Computed values

| crystal | symmetry | functional | calculated Eg [eV] |
|---|---|---|---|
| rhombohedral Y2Ga5N7 | R-3m | DFT (LDA) | 0.80 |